DFT results

MACE-MPA-0 (machine-learned potential) predicts that Tl₃Cl₂Br (space group P6̄m2) has an E_form of -1.06 eV atom⁻¹.